{"formula": "c-In2O3", "case": "O_{i}–O_{i} center, charge +1, spin 1/2, about C1 symmetry, nucleus: In with 6 O at 2.08 to 2.23 Å, 3.13 Å from the atom with the most spin", "xc": "r2SCAN on HSE06 geometries", "remark": "the isotropic part lacks core polarization", "isotropic ¹¹⁵In hyperfine coupling a [MHz]": -32.0, "axial ¹¹⁵In hyperfine coupling b (A∥ = a + 2b) [MHz]": 1.43}